Crystal & Symmetry & Case & experiment & Theory & Remark & Result \\
\hline
orthorhombic Ti5Mg3 & Cmmm, No. 65 & - & - & r²SCAN & - & average DOS within approximately ±0.2 eV of the Fermi level 1.363 states/eV per atom \\
D022-MgAl3 & I4/mmm, No. 139 & - & - & LDA & - & average DOS within approximately ±0.2 eV of the Fermi level 0.382 states/eV per atom; average v_F 12.19 10⁵ m/s \\
L12 YAl3 & Pm-3m & - & - & r²SCAN & - & average DOS within approximately ±0.2 eV of the Fermi level 0.277 states/eV per atom; average v_F 8.927 10⁵ m/s \\
CrNb4 & I4/m & - & - & r²SCAN & - & average DOS within approximately ±0.2 eV of the Fermi level 1.218 states/eV per atom \\
rhombohedral Bi & R-3m & +1.5% shear strain between [1-100] and [11-20] & - & r²SCAN & doubtful: the k-mesh, or the interpolation on it, may be too coarse & average DOS within approximately ±0.2 eV of the Fermi level 0.074 states/eV per atom \\
orthorhombic Hf4Co & Ibam, No. 72 & - & - & HLE17 & - & average DOS within approximately ±0.2 eV of the Fermi level 1.171 states/eV per atom \\
cubic MgLuNi4 & F-43m, No. 216 & - & - & HSEsol & - & average DOS within approximately ±0.2 eV of the Fermi level 0.379 states/eV per atom \\
trigonal Cs2MoI6 & P-3m1, No. 164 & - & - & r²SCAN & - & average DOS within approximately ±0.2 eV of the Fermi level 0.519 states/eV per atom; spin polarization around the Fermi energy 97.82 %; highest spin magnetic moment among all atomic sites 1.962 μB \\
tetragonal CuCo4 & I4/m, No. 87 & - & - & BEEF-vdW & - & average DOS within approximately ±0.2 eV of the Fermi level 0.903 states/eV per atom; spin polarization around the Fermi energy -66.66 %; highest spin magnetic moment among all atomic sites 1.610 μB \\
Ti2I3Br3 & Amm2 & - & - & rev-vdW-DF2 & - & average DOS within approximately ±0.2 eV of the Fermi level 0.777 states/eV per atom \\
trigonal NbSnPtS6 & P3m1, No. 156 & at 4 GPa & - & HSE & - & average DOS within approximately ±0.2 eV of the Fermi level 0.181 states/eV per atom \\
cubic CoBiO3 & Pm-3m, No. 221 & - & CoBiO3 (tetragonal, P4mm): ordered moment = 3.24 μB (for Co) & r2SCAN+SOC & - & average DOS within approximately ±0.2 eV of the Fermi level 0.189 states/eV per atom; highest spin magnetic moment among all atomic sites 0.029 μB \\
LaCuZnGe2 & I-4m2 & - & - & HSE & - & average DOS within approximately ±0.2 eV of the Fermi level 0.300 states/eV per atom \\
Dy2BiO2 & I4/mmm & at 10 GPa & - & PBEsol+SOC & - & average DOS within approximately ±0.2 eV of the Fermi level 2.111 states/eV per atom; highest spin magnetic moment among all atomic sites 4.677 μB; max. abs. orbital moment on a single atom 2.829 μB \\
Ta & R-3m & - & - & vdW-DF-C09 & - & average DOS within approximately ±0.2 eV of the Fermi level 1.342 states/eV per atom; average v_F 3.907 10⁵ m/s \\
BaSi2 & P6/mmm & - & - & GGA-PBEsol & - & average DOS within approximately ±0.2 eV of the Fermi level 0.573 states/eV per atom; average v_F 5.517 10⁵ m/s \\
orthorhombic NbMoCu3Al3 & Pmm2, No. 25 & +1.2% uniaxial strain along [001] & - & OFR2 & - & average DOS within approximately ±0.2 eV of the Fermi level 0.568 states/eV per atom \\
monoclinic TiNb2Si3Ge3 & C2, No. 5 & - & - & HSE & - & average DOS within approximately ±0.2 eV of the Fermi level 0.205 states/eV per atom \\
tetragonal Ta6Mo & I4/mmm, No. 139 & -4.5% biaxial strain in the (110) plane, other dimensions held & - & GGA-PBEsol & - & average DOS within approximately ±0.2 eV of the Fermi level 1.037 states/eV per atom; ΔE vs. the undeformed cell 117.1 meV per atom; average in-plane stress (σ_xx + σ_yy)/2 (tensile > 0) -27.09 GPa \\
Sc2BC2 & I4/mmm & - & - & r²SCAN & - & average DOS within approximately ±0.2 eV of the Fermi level 0.353 states/eV per atom \\
hexagonal YRu2Cd3 & P6/mmm, No. 191 & at 20 GPa & - & r²SCAN & - & average DOS within approximately ±0.2 eV of the Fermi level 0.800 states/eV per atom \\
monoclinic ordered Zr0.5Ti1.5CoGe & Pm, No. 6 & - & - & GGA-PBEsol & - & average DOS within approximately ±0.2 eV of the Fermi level 0.893 states/eV per atom \\
monoclinic Hf4Mo & C2/m, No. 12 & - & - & vdW-DF-cx & - & average DOS within approximately ±0.2 eV of the Fermi level 1.027 states/eV per atom \\
monoclinic Nb2BiS6 & C2/m, No. 12 & -1.5% biaxial strain in the (001) plane & - & HSE12s & - & average DOS within approximately ±0.2 eV of the Fermi level 0.107 states/eV per atom \\
tetragonal La2Rh4FeSb3 & P-4m2, No. 115 & - & - & HSE03 & - & average DOS within approximately ±0.2 eV of the Fermi level 0.393 states/eV per atom; spin polarization around the Fermi energy -30.87 %; highest spin magnetic moment among all atomic sites 3.475 μB \\
CaNiSi2 & R-3m & - & - & r²SCAN & - & average DOS within approximately ±0.2 eV of the Fermi level 0.279 states/eV per atom; average v_F 7.121 10⁵ m/s; energy relative to the Cmcm phase 11.72 meV per atom; Poisson's ratio (Voigt–Reuss–Hill average) 0.256; polycrystalline longitudinal sound velocity 6.658 km s⁻¹; speed of sound (shear waves, polycrystal) 3.811 km s⁻¹ \\
Ru4Co2MnNi & Amm2 & - & - & GGA-PBEsol & - & average DOS within approximately ±0.2 eV of the Fermi level 1.167 states/eV per atom; spin polarization around the Fermi energy -2.77 %; Hill-averaged shear modulus G_H 150.8 GPa; VRH Young's modulus 387.0 GPa; highest spin magnetic moment among all atomic sites 0.730 μB; Poisson's ratio (Voigt–Reuss–Hill average) 0.283 \\
CaNi3Si2 & P6/mmm & - & - & GGA-PBEsol & - & average DOS within approximately ±0.2 eV of the Fermi level 0.624 states/eV per atom; Hill-averaged shear modulus G_H 77.70 GPa; VRH Young's modulus 197.1 GPa; elastic tensor component C11 208.1 GPa; elastic tensor component C12 76.65 GPa; elastic tensor component C13 108.2 GPa \\
tetragonal TiCrFe2Ir2Al2 & P-4m2, No. 115 & - & - & GGA-PBEsol & not the ground state & average DOS within approximately ±0.2 eV of the Fermi level 0.555 states/eV per atom; spin polarization around the Fermi energy 88.36 %; highest spin magnetic moment among all atomic sites 2.022 μB; MCA energy (positive for easy-axis anisotropy) -0.136 meV per atom; uniaxial magnetocrystalline anisotropy constant K_u (positive for easy axis) -1.718 MJ/m³; orbital moment of the most magnetic element -0.001 μB \\
hexagonal ZnAl2GeO6 & P-6m2, No. 187 & - & - & LDA & - & average DOS within approximately ±0.2 eV of the Fermi level 0.076 states/eV per atom \\
tetragonal Nb3Pd2 & I4/mmm, No. 139 & - & - & HSE & - & average DOS within approximately ±0.2 eV of the Fermi level 0.620 states/eV per atom \\
tetragonal Sc5Sb4Se & I4/m, No. 87 & - & - & r2SCAN+SOC & - & average DOS within approximately ±0.2 eV of the Fermi level 0.265 states/eV per atom \\